Crystal	Symmetry	Method	Effective mass of electrons [mₑ]
C12H18N2O2	P21/c	r2SCAN+rVV10	13.00